Relaxed structures from a DFT study of the reaction O-Zr(C5H5)(OH)2* + H2O → O-Zr(OH)3* + CpH (co-reactant's ligand exchange; following O-H* + ZrCp(NMe2)3 → O-Zr(C5H5)(NMe2)2* + HNMe2 and then O-Zr(C5H5)(NMe2)2* + H2O → O-Zr(C5H5)(NMe2)(OH)* + HNMe2 and then O-Zr(C5H5)(NMe2)(OH)* + H2O → O-Zr(C5H5)(OH)2* + HNMe2; the grafted Zr is bonded to one O of the surface) on α-cristobalite SiO2(101) with 4.9 single silanols per nm²

They can include metastable forms, forms that only their symmetry keeps from distorting, and reference structures, such as a clean host or a free molecule. Many lattices were held, and may come from another functional. Learned potentials proposed many of the starting structures, and made any amorphous part.

A slab (5 C, 22 H, 66 O, 32 Si and 1 Zr atoms), relaxed in r2SCAN+rVV10 with the first 40 atoms held:
126
Lattice="12.8567 0 0 -2.0524 12.6918 0 0 0 27.5" pbc="T T F"
H 7.08 2.814 6
H 3.353 5.987 6
H -0.375 9.16 6
H 8.755 12.333 6
H 1.73 0.184 6.474
H 10.859 3.357 6.474
H 7.132 6.53 6.474
H 3.405 9.703 6.474
O 5.86 1.102 7.332
O 2.133 4.275 7.332
O 11.262 7.448 7.332
O 7.535 10.621 7.332
Si 6.589 2.542 7.355
Si 2.862 5.715 7.355
Si -0.866 8.888 7.355
Si 8.264 12.061 7.355
Si 2.254 0.294 7.843
O 9.266 0.518 7.774
Si 11.383 3.467 7.843
O 5.539 3.691 7.774
Si 7.656 6.64 7.843
O 1.812 6.864 7.774
Si 3.929 9.813 7.843
O 10.942 10.037 7.774
O 0 2.816 7.898
O 9.129 5.989 7.898
O 5.402 9.162 7.898
O 1.675 12.335 7.898
Si 5.232 0.017 8.345
O 2.383 1.84 8.29
Si 1.505 3.19 8.345
O 11.512 5.013 8.29
Si 10.634 6.363 8.345
O 7.785 8.186 8.29
Si 6.907 9.536 8.345
O 4.058 11.358 8.29
O 7.806 2.577 8.414
O 4.078 5.75 8.414
O 0.351 8.923 8.414
O 9.48 12.096 8.414
Si 9.112 1.722 8.848
Si 10.771 11.236 8.847
O 10.409 2.682 8.863
Si 5.378 4.892 8.854
O 6.68 5.849 8.866
Si 1.649 8.064 8.851
O 2.954 9.018 8.869
O -0.774 12.182 8.87
O 5.263 0.64 9.838
O 1.547 3.824 9.828
O 10.693 7.019 9.815
O 6.899 10.157 9.839
O 8.972 1.147 10.348
O 1.452 7.464 10.339
O 10.47 10.655 10.322
O 5.193 4.315 10.354
O 0.184 2.088 11.243
O 9.227 5.329 11.17
Si 10.022 6.737 11.245
O 1.798 11.64 11.236
Si 4.632 0.367 11.301
Si 0.922 3.53 11.281
O 5.514 8.512 11.349
Si 6.305 9.928 11.322
O -0.13 4.705 11.64
O 8.995 7.927 11.598
O 3.613 1.563 11.679
O 5.311 11.131 11.726
O -0.323 10.117 11.814
Si 11.069 10.788 11.816
Si 9.48 1.387 11.868
Si 5.703 4.5 11.881
Si 1.939 7.656 11.87
O 10.938 0.749 12.136
O 7.188 3.899 12.085
O 3.414 7.04 12.093
O 9.612 2.957 12.228
O -1.623 12.335 12.249
Si 8.727 4.302 12.324
O 5.807 6.064 12.282
O 2.051 9.216 12.265
Si 1.16 10.57 12.274
O 5.794 0.372 12.428
Si 12.503 1.051 12.377
O 2.086 3.567 12.402
O 11.175 6.718 12.38
Si 4.945 7.423 12.405
O 7.512 9.941 12.398
O 8.401 0.672 12.817
Si 3.403 2.71 12.809
O 4.688 3.697 12.849
Si -0.364 5.857 12.753
O 0.905 6.858 12.831
Si 8.797 9.036 12.762
O 10.101 9.996 12.849
Si 5.126 12.313 12.827
O 1.131 11.209 13.741
O -0.088 1.706 13.847
O 8.931 5.022 13.778
O 5.047 8.024 13.927
H 0.839 1.715 14.134
H 9.825 4.957 14.144
O -0.715 5.178 14.194
H 8.704 7.364 14.238
O 8.461 8.296 14.173
O 3.043 2.087 14.258
H 5.945 8.168 14.258
H -0.32 4.319 14.38
O 5.066 11.798 14.353
H 4.533 11.019 14.615
H 3.672 1.517 14.754
H 3.768 9.103 15.021
O 3.365 9.934 15.317
H 5.562 0.424 15.432
H -1.176 10.177 15.409
Zr 1.854 11.146 15.564
O 4.641 0.308 15.71
C -0.484 10.396 16.213
H 0.519 8.435 16.557
H -0.811 12.574 16.56
C 0.408 9.479 16.817
C -0.29 11.661 16.819
C 1.154 10.179 17.8
C 0.718 11.526 17.804
H 1.931 9.758 18.424
H 1.108 12.321 18.425

A slab (5 C, 24 H, 67 O, 32 Si and 1 Zr atoms), relaxed in r2SCAN+rVV10 with the first 40 atoms held:
129
Lattice="12.8567 0 0 -2.0524 12.6918 0 0 0 27.5" pbc="T T F"
H 7.08 2.814 6
H 3.353 5.987 6
H -0.375 9.16 6
H 8.755 12.333 6
H 1.73 0.184 6.474
H 10.859 3.357 6.474
H 7.132 6.53 6.474
H 3.405 9.703 6.474
O 5.86 1.102 7.332
O 2.133 4.275 7.332
O 11.262 7.448 7.332
O 7.535 10.621 7.332
Si 6.589 2.542 7.355
Si 2.862 5.715 7.355
Si -0.866 8.888 7.355
Si 8.264 12.061 7.355
Si 2.254 0.294 7.843
O 9.266 0.518 7.774
Si 11.383 3.467 7.843
O 5.539 3.691 7.774
Si 7.656 6.64 7.843
O 1.812 6.864 7.774
Si 3.929 9.813 7.843
O 10.942 10.037 7.774
O 0 2.816 7.898
O 9.129 5.989 7.898
O 5.402 9.162 7.898
O 1.675 12.335 7.898
Si 5.232 0.017 8.345
O 2.383 1.84 8.29
Si 1.505 3.19 8.345
O 11.512 5.013 8.29
Si 10.634 6.363 8.345
O 7.785 8.186 8.29
Si 6.907 9.536 8.345
O 4.058 11.358 8.29
O 7.806 2.577 8.414
O 4.078 5.75 8.414
O 0.351 8.923 8.414
O 9.48 12.096 8.414
Si 1.649 8.064 8.849
Si 9.108 1.72 8.854
O 10.408 2.677 8.867
Si 5.378 4.892 8.853
O 6.679 5.851 8.867
O 2.955 9.018 8.868
Si 10.783 11.237 8.857
O -0.775 12.197 8.866
O 5.21 0.67 9.821
O 1.521 3.853 9.811
O 10.652 7.012 9.822
O 6.92 10.179 9.828
O 1.437 7.466 10.334
O 8.938 1.146 10.36
O 5.2 4.309 10.352
O 10.614 10.656 10.357
O 0.089 2.182 11.237
O 9.175 5.372 11.239
Si 4.553 0.454 11.279
Si 0.849 3.613 11.251
Si 9.974 6.782 11.261
O 5.458 8.548 11.269
Si 6.259 9.957 11.277
O 1.74 11.72 11.299
O 3.555 1.667 11.644
O -0.192 4.809 11.574
O 8.965 7.998 11.593
O 5.251 11.176 11.614
Si 9.431 1.382 11.888
Si 5.669 4.533 11.886
Si 1.918 7.686 11.863
Si -1.757 10.873 11.893
O 3.39 7.052 12.086
O 10.896 0.776 12.166
O 9.528 2.951 12.248
O 7.139 3.925 12.161
O 5.797 6.11 12.228
O 2.071 9.248 12.216
O -0.294 10.256 12.165
O -1.646 12.444 12.246
O 5.775 0.508 12.347
Si 4.923 7.456 12.342
Si 12.454 1.139 12.386
O 2.011 3.676 12.369
Si 8.686 4.322 12.379
O 11.129 6.795 12.396
O 7.419 9.978 12.404
Si 1.262 10.64 12.428
Si -0.407 5.921 12.734
Si 8.749 9.116 12.749
Si 5.028 12.339 12.714
O 8.376 0.6 12.85
Si 3.314 2.807 12.785
O 0.871 6.911 12.825
O 10.022 10.107 12.836
O 4.617 3.777 12.85
O -0.145 1.814 13.845
O 8.925 4.994 13.846
O 5.061 8.096 13.844
O 1.613 11.226 13.873
O -0.764 5.193 14.148
H 0.775 1.796 14.161
O 2.922 2.179 14.215
H 9.841 4.966 14.164
H 5.955 8.241 14.189
O 8.398 8.396 14.167
O 4.65 11.673 14.166
H -0.338 4.348 14.336
H 8.768 7.519 14.326
H 3.617 1.685 14.728
H 3.83 9.046 14.68
H 5.334 11.391 14.825
H 5.652 1.396 15.156
O 4.883 0.883 15.416
O 3.332 9.464 15.417
Zr 2.663 11.578 15.539
H 3.872 9.267 16.232
H 6.396 12.167 16.277
H 7.043 9.59 16.537
C 5.775 11.392 16.719
O 1.279 11.458 16.841
C 6.139 10.059 16.907
H 0.546 11.344 17.441
C 4.503 11.604 17.352
H 4.1 12.578 17.621
C 5.136 9.431 17.696
H 5.153 8.405 18.042
C 4.158 10.386 18.003
H 3.278 10.227 18.613

A slab (5 C, 24 H, 67 O, 32 Si and 1 Zr atoms), relaxed in r2SCAN+rVV10 with the first 40 atoms held:
129
Lattice="12.8567 0 0 -2.0524 12.6918 0 0 0 27.5" pbc="T T F"
H 7.08 2.814 6
H 3.353 5.987 6
H -0.375 9.16 6
H 8.755 12.333 6
H 1.73 0.184 6.474
H 10.859 3.357 6.474
H 7.132 6.53 6.474
H 3.405 9.703 6.474
O 5.86 1.102 7.332
O 2.133 4.275 7.332
O 11.262 7.448 7.332
O 7.535 10.621 7.332
Si 6.589 2.542 7.355
Si 2.862 5.715 7.355
Si -0.866 8.888 7.355
Si 8.264 12.061 7.355
Si 2.254 0.294 7.843
O 9.266 0.518 7.774
Si 11.383 3.467 7.843
O 5.539 3.691 7.774
Si 7.656 6.64 7.843
O 1.812 6.864 7.774
Si 3.929 9.813 7.843
O 10.942 10.037 7.774
O 0 2.816 7.898
O 9.129 5.989 7.898
O 5.402 9.162 7.898
O 1.675 12.335 7.898
Si 5.232 0.017 8.345
O 2.383 1.84 8.29
Si 1.505 3.19 8.345
O 11.512 5.013 8.29
Si 10.634 6.363 8.345
O 7.785 8.186 8.29
Si 6.907 9.536 8.345
O 4.058 11.358 8.29
O 7.806 2.577 8.414
O 4.078 5.75 8.414
O 0.351 8.923 8.414
O 9.48 12.096 8.414
Si 9.11 1.721 8.851
O 10.408 2.68 8.865
Si 5.378 4.891 8.852
O 6.678 5.85 8.865
Si 1.651 8.063 8.855
O 2.953 9.021 8.864
Si 10.778 11.237 8.853
O -0.775 12.191 8.866
O 5.224 0.663 9.824
O 1.526 3.842 9.818
O 10.662 7.02 9.817
O 6.914 10.175 9.83
O 5.199 4.294 10.342
O 1.475 7.468 10.346
O 10.55 10.654 10.341
O 8.952 1.147 10.355
O 9.173 5.379 11.215
Si 4.545 0.448 11.274
O 0.093 2.181 11.254
Si 0.864 3.607 11.266
Si 9.978 6.784 11.252
O 5.442 8.562 11.288
Si 6.251 9.964 11.282
O 1.713 11.725 11.274
O 3.559 1.674 11.623
O -0.169 4.811 11.584
O 8.965 7.999 11.581
O 5.263 11.196 11.623
Si 9.442 1.398 11.88
Si 5.672 4.528 11.873
Si 1.931 7.712 11.885
Si 11.066 10.857 11.865
O 7.147 3.925 12.142
O -0.333 10.208 12.053
O 10.898 0.783 12.182
O 9.548 2.97 12.226
O 5.798 6.108 12.191
O 3.399 7.093 12.169
O 2.053 9.281 12.215
O -1.652 12.423 12.226
O 5.747 0.482 12.368
Si 12.464 1.126 12.394
O 2.021 3.657 12.39
Si 8.689 4.33 12.358
O 11.126 6.787 12.391
Si 4.948 7.463 12.378
O 7.417 9.978 12.407
Si 1.193 10.645 12.383
Si -0.397 5.932 12.734
Si 8.741 9.108 12.74
Si 5.032 12.361 12.718
O 8.367 0.642 12.836
Si 3.333 2.79 12.791
O 4.627 3.774 12.844
O 0.867 6.933 12.827
O 10.011 10.1 12.842
O 8.932 5.011 13.823
O 1.393 11.268 13.84
O -0.117 1.77 13.862
O 5.204 8.057 13.881
H 9.847 4.974 14.141
H 6.133 8.137 14.149
H 0.803 1.741 14.173
O 2.977 2.136 14.216
O -0.758 5.213 14.153
O 8.385 8.364 14.152
O 4.708 11.722 14.197
H 8.748 7.479 14.283
H -0.288 4.401 14.375
H 3.659 1.606 14.721
H 5.422 11.292 14.701
H 3.989 9.057 14.888
H 5.643 1.24 15.265
O 3.378 9.612 15.395
Zr 2.574 11.385 15.436
O 4.856 0.727 15.461
H 7.031 12.503 16.056
H 7.477 9.91 16.263
C 6.417 11.786 16.59
C 6.647 10.457 16.693
O 1.388 11.223 16.98
H 5.043 9.034 17.067
C 5.199 12.122 17.33
H 6.838 0.427 17.427
H 1.062 10.448 17.441
C 5.591 9.846 17.559
C 4.701 10.997 17.892
H 6.032 9.409 18.467
H 3.819 10.927 18.516

A slab (5 C, 24 H, 67 O, 32 Si and 1 Zr atoms), relaxed in r2SCAN+rVV10 with the first 40 atoms held:
129
Lattice="12.8567 0 0 -2.0524 12.6918 0 0 0 27.5" pbc="T T F"
H 7.08 2.814 6
H 3.353 5.987 6
H -0.375 9.16 6
H 8.755 12.333 6
H 1.73 0.184 6.474
H 10.859 3.357 6.474
H 7.132 6.53 6.474
H 3.405 9.703 6.474
O 5.86 1.102 7.332
O 2.133 4.275 7.332
O 11.262 7.448 7.332
O 7.535 10.621 7.332
Si 6.589 2.542 7.355
Si 2.862 5.715 7.355
Si -0.866 8.888 7.355
Si 8.264 12.061 7.355
Si 2.254 0.294 7.843
O 9.266 0.518 7.774
Si 11.383 3.467 7.843
O 5.539 3.691 7.774
Si 7.656 6.64 7.843
O 1.812 6.864 7.774
Si 3.929 9.813 7.843
O 10.942 10.037 7.774
O 0 2.816 7.898
O 9.129 5.989 7.898
O 5.402 9.162 7.898
O 1.675 12.335 7.898
Si 5.232 0.017 8.345
O 2.383 1.84 8.29
Si 1.505 3.19 8.345
O 11.512 5.013 8.29
Si 10.634 6.363 8.345
O 7.785 8.186 8.29
Si 6.907 9.536 8.345
O 4.058 11.358 8.29
O 7.806 2.577 8.414
O 4.078 5.75 8.414
O 0.351 8.923 8.414
O 9.48 12.096 8.414
Si 9.105 1.721 8.845
Si 5.381 4.893 8.849
Si 1.649 8.064 8.85
Si 10.769 11.236 8.844
O 10.412 2.673 8.865
O 6.682 5.849 8.865
O 2.955 9.016 8.869
O -0.776 12.184 8.872
O 5.286 0.658 9.83
O 10.712 7.014 9.817
O 6.919 10.158 9.838
O 1.54 3.772 9.859
O 8.904 1.152 10.338
O 5.203 4.317 10.346
O 1.451 7.461 10.339
O 10.461 10.647 10.315
O 9.382 5.214 11.16
O 1.876 11.585 11.152
Si 4.689 0.32 11.294
Si 0.994 3.466 11.346
Si 10.094 6.662 11.257
O 5.61 8.452 11.334
Si 6.365 9.886 11.33
O 0.23 2.038 11.352
O 3.651 1.484 11.725
O 9.012 7.787 11.653
O -0.27 10.074 11.697
Si 9.479 1.296 11.841
O -0.062 4.629 11.752
Si 2.005 7.647 11.847
Si 11.111 10.715 11.788
O 5.355 11.054 11.772
O 10.943 0.62 11.942
Si 5.77 4.477 11.854
O 7.261 3.868 11.988
O 3.476 7.009 12.005
Si 1.2 10.547 12.197
O 9.66 2.85 12.279
Si 8.798 4.216 12.3
O 5.864 6.027 12.3
O 2.102 9.2 12.266
O -1.62 12.244 12.305
O 5.849 0.314 12.415
Si 12.467 0.937 12.364
O 2.176 3.491 12.447
O 11.269 6.674 12.371
Si 4.996 7.389 12.39
O 7.6 9.883 12.379
O 8.457 0.569 12.833
Si 3.513 2.656 12.837
O 4.792 3.645 12.823
Si -0.262 5.846 12.79
O 1 6.85 12.847
Si 8.854 8.949 12.771
O 10.193 9.866 12.82
Si 5.152 12.234 12.879
O 1.08 11.256 13.616
O 8.943 4.957 13.754
O 12.613 1.428 13.917
O 5.001 8 13.901
H 12.412 2.344 14.136
H 9.799 4.849 14.187
O 8.548 8.269 14.216
O 3.318 2.088 14.342
O -0.526 5.17 14.257
H 8.674 7.313 14.262
H 5.851 8.27 14.267
H -0.649 8.842 14.35
O 5.074 11.736 14.394
H 4.347 11.129 14.728
H 3.997 1.518 14.792
H -0.295 5.693 15.03
H 0.98 0.178 15.192
H 2.247 1.039 15.161
H 3.393 9.398 15.237
C -0.328 9.15 15.337
O 3.189 10.323 15.402
O 1.854 0.246 15.602
Zr 1.356 11.195 15.553
H 1.522 7.962 15.663
H 5.443 0.121 15.793
O 4.481 0.204 15.826
H 11.009 10.682 15.865
C 0.814 8.695 16.027
C -0.946 10.142 16.125
C 0.89 9.386 17.265
C -0.199 10.285 17.325
H 1.656 9.257 18.018
H -0.425 10.963 18.137

A slab (5 C, 24 H, 67 O, 32 Si and 1 Zr atoms), relaxed in r2SCAN+rVV10 with the first 40 atoms held:
129
Lattice="12.8567 0 0 -2.0524 12.6918 0 0 0 27.5" pbc="T T F"
H 7.08 2.814 6
H 3.353 5.987 6
H -0.375 9.16 6
H 8.755 12.333 6
H 1.73 0.184 6.474
H 10.859 3.357 6.474
H 7.132 6.53 6.474
H 3.405 9.703 6.474
O 5.86 1.102 7.332
O 2.133 4.275 7.332
O 11.262 7.448 7.332
O 7.535 10.621 7.332
Si 6.589 2.542 7.355
Si 2.862 5.715 7.355
Si -0.866 8.888 7.355
Si 8.264 12.061 7.355
Si 2.254 0.294 7.843
O 9.266 0.518 7.774
Si 11.383 3.467 7.843
O 5.539 3.691 7.774
Si 7.656 6.64 7.843
O 1.812 6.864 7.774
Si 3.929 9.813 7.843
O 10.942 10.037 7.774
O 0 2.816 7.898
O 9.129 5.989 7.898
O 5.402 9.162 7.898
O 1.675 12.335 7.898
Si 5.232 0.017 8.345
O 2.383 1.84 8.29
Si 1.505 3.19 8.345
O 11.512 5.013 8.29
Si 10.634 6.363 8.345
O 7.785 8.186 8.29
Si 6.907 9.536 8.345
O 4.058 11.358 8.29
O 7.806 2.577 8.414
O 4.078 5.75 8.414
O 0.351 8.923 8.414
O 9.48 12.096 8.414
Si 5.383 4.896 8.849
Si 10.769 11.237 8.84
Si 9.106 1.718 8.854
O 10.41 2.673 8.866
O 6.682 5.854 8.863
Si 1.65 8.063 8.853
O 2.952 9.022 8.867
O -0.774 12.182 8.873
O 5.218 0.626 9.846
O 1.535 3.79 9.844
O 10.712 7.023 9.812
O 6.952 10.195 9.819
O 1.473 7.457 10.341
O 10.457 10.642 10.31
O 8.915 1.148 10.355
O 5.232 4.332 10.352
O 9.376 5.256 11.19
O 5.564 8.505 11.233
Si 0.973 3.532 11.334
Si 10.094 6.702 11.257
Si 6.351 9.917 11.285
Si 4.664 0.415 11.353
O 0.255 2.084 11.39
O 1.837 11.689 11.424
O 9.022 7.855 11.621
O -0.093 4.703 11.681
O -0.275 10.091 11.712
O 5.334 11.092 11.705
O 3.679 1.625 11.764
Si -1.738 10.757 11.771
Si 9.499 1.31 11.86
Si 5.79 4.551 11.858
Si 2.007 7.65 11.858
O 10.971 0.663 11.97
O 7.265 3.922 12.047
O 3.493 7.045 12.042
O 5.921 6.118 12.243
O 2.111 9.211 12.25
O 9.634 2.866 12.282
Si 8.811 4.252 12.338
Si 5.022 7.453 12.343
Si 1.168 10.525 12.331
O -1.588 12.285 12.267
O 5.912 0.462 12.383
Si 12.495 0.986 12.414
O 2.167 3.651 12.414
O 11.259 6.756 12.377
O 7.558 9.906 12.372
Si 8.836 8.995 12.748
O 4.772 3.806 12.846
Si -0.295 5.879 12.773
O 0.997 6.85 12.841
O 10.165 9.947 12.835
Si 5.141 12.269 12.802
O 8.495 0.533 12.863
Si 3.49 2.819 12.858
O 9.009 4.983 13.787
O 5.15 8.143 13.82
O 0.959 10.976 13.842
O 12.55 1.503 13.941
H 9.899 4.913 14.163
O -0.679 5.251 14.229
H 6.025 8.099 14.227
O 8.532 8.313 14.194
H 8.767 7.379 14.28
H 4.834 10.666 14.316
O 4.861 11.63 14.277
O 3.252 2.304 14.356
H -0.185 4.48 14.526
H 0.406 1.198 14.558
H 10.899 10.486 14.555
H 3.816 1.567 14.737
H 10.739 11.883 15.21
O -1.628 11.051 15.276
H 3.128 12.646 15.318
O 4.277 0.246 15.496
O 1.521 0.633 15.747
H 2.001 1.474 15.702
H 2.277 8.861 15.664
Zr 0.652 11.674 15.658
H -0.326 8.692 16.284
C 1.764 9.449 16.414
C 0.39 9.369 16.729
C 2.327 10.486 17.186
H 3.354 10.822 17.153
C 0.109 10.338 17.728
C 1.306 11.031 18.009
H -0.86 10.531 18.168
H 1.424 11.849 18.708

A slab (5 C, 24 H, 67 O, 32 Si and 1 Zr atoms), relaxed in r2SCAN+rVV10 with the first 40 atoms held:
129
Lattice="12.8567 0 0 -2.0524 12.6918 0 0 0 27.5" pbc="T T F"
H 7.08 2.814 6
H 3.353 5.987 6
H -0.375 9.16 6
H 8.755 12.333 6
H 1.73 0.184 6.474
H 10.859 3.357 6.474
H 7.132 6.53 6.474
H 3.405 9.703 6.474
O 5.86 1.102 7.332
O 2.133 4.275 7.332
O 11.262 7.448 7.332
O 7.535 10.621 7.332
Si 6.589 2.542 7.355
Si 2.862 5.715 7.355
Si -0.866 8.888 7.355
Si 8.264 12.061 7.355
Si 2.254 0.294 7.843
O 9.266 0.518 7.774
Si 11.383 3.467 7.843
O 5.539 3.691 7.774
Si 7.656 6.64 7.843
O 1.812 6.864 7.774
Si 3.929 9.813 7.843
O 10.942 10.037 7.774
O 0 2.816 7.898
O 9.129 5.989 7.898
O 5.402 9.162 7.898
O 1.675 12.335 7.898
Si 5.232 0.017 8.345
O 2.383 1.84 8.29
Si 1.505 3.19 8.345
O 11.512 5.013 8.29
Si 10.634 6.363 8.345
O 7.785 8.186 8.29
Si 6.907 9.536 8.345
O 4.058 11.358 8.29
O 7.806 2.577 8.414
O 4.078 5.75 8.414
O 0.351 8.923 8.414
O 9.48 12.096 8.414
Si 9.101 1.724 8.834
O 10.414 2.666 8.869
Si 5.383 4.892 8.853
O 6.681 5.853 8.864
Si 1.65 8.063 8.854
O 2.954 9.018 8.868
Si 10.772 11.237 8.851
O -0.775 12.187 8.87
O 5.272 0.649 9.835
O 1.535 3.781 9.85
O 10.707 7.019 9.814
O 6.919 10.165 9.835
O 8.835 1.158 10.318
O 1.464 7.458 10.342
O 10.502 10.667 10.338
O 5.245 4.307 10.353
O 9.422 5.203 11.176
O 1.889 11.594 11.226
Si 4.699 0.331 11.313
Si 1.006 3.498 11.348
Si 10.111 6.667 11.263
O 5.61 8.429 11.3
Si 6.362 9.862 11.317
O 0.293 2.041 11.386
O -0.052 4.651 11.745
O 9.016 7.784 11.656
O 10.947 0.605 11.766
Si 9.481 1.28 11.785
O 3.67 1.49 11.762
O -0.26 10.122 11.801
Si 11.112 10.745 11.833
O 5.332 11.015 11.771
Si 5.813 4.468 11.864
Si 2.002 7.625 11.861
O 7.309 3.878 12.036
O 3.487 7.007 12.023
Si 12.42 0.951 12.329
O 9.688 2.814 12.277
Si 8.858 4.209 12.328
O 5.887 6.023 12.3
O 2.109 9.183 12.271
Si 1.23 10.543 12.269
O 5.895 0.337 12.404
O 2.23 3.566 12.4
O 11.282 6.705 12.371
Si 5.012 7.376 12.376
O 7.587 9.876 12.371
O -1.637 12.277 12.357
O 8.511 0.521 12.813
Si 3.521 2.692 12.842
O 4.837 3.634 12.834
Si -0.281 5.842 12.828
Si 8.846 8.948 12.769
O 10.172 9.88 12.83
Si 5.181 12.223 12.84
O 1.011 6.821 12.852
O 1.209 11.2 13.729
O 9.062 4.918 13.784
O 12.294 1.516 13.866
O 5.078 8.015 13.883
H 11.492 2.028 14.025
H 9.974 4.948 14.119
H 5.967 8.139 14.245
O 8.484 8.275 14.206
O 3.226 2.184 14.347
O -0.667 5.25 14.278
H 8.755 7.357 14.328
O 5.088 11.753 14.379
H -0.033 4.625 14.73
H 4.56 10.976 14.659
H 3.843 1.58 14.824
H 0.486 2.607 14.952
H 3.71 9.086 15.113
H 1.803 3.288 15.236
H 5.664 0.374 15.378
O 0.852 3.388 15.401
O 3.357 9.937 15.405
H -1.049 9.958 15.419
Zr 1.871 11.203 15.574
O 4.745 0.334 15.688
H -0.961 12.56 16.062
C -0.445 10.395 16.204
C -0.403 11.769 16.548
H 0.665 8.643 17.021
C 0.458 9.705 17.046
C 0.524 11.928 17.604
C 1.063 10.655 17.909
H 2.852 0.172 18.07
H 1.813 10.443 18.66

A slab (5 C, 24 H, 67 O, 32 Si and 1 Zr atoms), relaxed in r2SCAN+rVV10 with the first 40 atoms held:
129
Lattice="12.8567 0 0 -2.0524 12.6918 0 0 0 27.5" pbc="T T F"
H 7.08 2.814 6
H 3.353 5.987 6
H -0.375 9.16 6
H 8.755 12.333 6
H 1.73 0.184 6.474
H 10.859 3.357 6.474
H 7.132 6.53 6.474
H 3.405 9.703 6.474
O 5.86 1.102 7.332
O 2.133 4.275 7.332
O 11.262 7.448 7.332
O 7.535 10.621 7.332
Si 6.589 2.542 7.355
Si 2.862 5.715 7.355
Si -0.866 8.888 7.355
Si 8.264 12.061 7.355
Si 2.254 0.294 7.843
O 9.266 0.518 7.774
Si 11.383 3.467 7.843
O 5.539 3.691 7.774
Si 7.656 6.64 7.843
O 1.812 6.864 7.774
Si 3.929 9.813 7.843
O 10.942 10.037 7.774
O 0 2.816 7.898
O 9.129 5.989 7.898
O 5.402 9.162 7.898
O 1.675 12.335 7.898
Si 5.232 0.017 8.345
O 2.383 1.84 8.29
Si 1.505 3.19 8.345
O 11.512 5.013 8.29
Si 10.634 6.363 8.345
O 7.785 8.186 8.29
Si 6.907 9.536 8.345
O 4.058 11.358 8.29
O 7.806 2.577 8.414
O 4.078 5.75 8.414
O 0.351 8.923 8.414
O 9.48 12.096 8.414
Si 9.105 1.721 8.845
Si 5.381 4.894 8.848
Si 10.769 11.236 8.845
O 10.412 2.673 8.866
O 6.682 5.85 8.866
Si 1.649 8.065 8.851
O 2.955 9.017 8.869
O -0.775 12.184 8.872
O 5.274 0.64 9.838
O 10.714 7.015 9.817
O 6.919 10.163 9.836
O 1.551 3.777 9.855
O 8.903 1.152 10.337
O 5.203 4.316 10.343
O 1.453 7.465 10.341
O 10.463 10.649 10.317
O 9.365 5.223 11.153
O 1.872 11.594 11.227
Si 4.692 0.327 11.315
O 0.246 2.034 11.339
Si 0.995 3.469 11.337
Si 10.089 6.665 11.254
O 5.591 8.47 11.326
Si 6.358 9.898 11.326
O 3.661 1.504 11.733
O -0.072 4.626 11.726
O 9.015 7.796 11.651
O -0.272 10.074 11.704
Si 9.488 1.305 11.835
Si 5.773 4.49 11.848
Si 11.11 10.717 11.793
O 5.358 11.074 11.768
O 10.951 0.628 11.929
Si 2.002 7.643 11.852
O 7.258 3.869 11.991
O 3.475 7.008 12.009
Si 1.186 10.537 12.247
O 9.667 2.861 12.268
Si 8.795 4.221 12.296
O 5.875 6.044 12.278
O 2.092 9.191 12.289
O -1.617 12.247 12.308
O 5.863 0.339 12.424
Si 12.474 0.942 12.357
O 2.172 3.507 12.443
O 11.26 6.659 12.373
Si 4.996 7.397 12.383
O 7.591 9.884 12.377
O 8.472 0.58 12.836
Si 3.514 2.683 12.836
O 4.786 3.678 12.826
Si -0.269 5.831 12.778
O 0.996 6.832 12.842
Si 8.848 8.956 12.769
O 10.182 9.877 12.823
Si 5.165 12.251 12.88
O 1.032 11.198 13.686
O 8.943 4.959 13.75
O 12.616 1.449 13.904
O 5.01 8.001 13.896
H 12.411 2.366 14.114
H 9.799 4.851 14.184
O -0.53 5.137 14.239
O 8.539 8.273 14.213
O 3.321 2.126 14.345
H 8.672 7.318 14.26
H 5.862 8.278 14.255
O 5.095 11.749 14.394
H 4.365 11.144 14.727
H 4.012 1.574 14.8
H -0.208 5.597 15.019
H 0.577 8.204 15.012
H 2.258 1.077 15.111
H -1.518 9.872 15.128
H 1.005 0.19 15.185
H 3.381 9.422 15.203
O 3.202 10.35 15.382
O 1.881 0.293 15.584
Zr 1.395 11.255 15.616
H 5.495 0.19 15.769
O 4.533 0.265 15.817
C 0.353 8.885 15.825
C -0.739 9.781 15.875
C 1.149 9.099 16.974
C -0.616 10.55 17.054
H 2.069 8.588 17.219
H -1.288 11.331 17.378
C 0.557 10.136 17.734
H 0.922 10.528 18.675
